Simulation summary

Crystal  Case  Theory  Remark  Hf 4f7/2 binding energy (referenced to the vacuum level of the adsorbate-free surface, calibrated to one measured line) [eV]
hydroxylated monoclinic HfO₂(001) surface (7.6 bridging OH/nm²)  surface Hf atom (bonded to 6 O, and to O of the adsorbate; 1.1 Å below the adsorbate-free surface's top heavy atom) beside intact adsorbed EtOH, adsorption density 0.95 nm⁻²  r2SCAN ΔSCF on r2SCAN+rVV10 geometries  its lab check passed, but had no case like this; its calibration, in a metal, may not carry over; less sure for a transition metal in a compound  21.45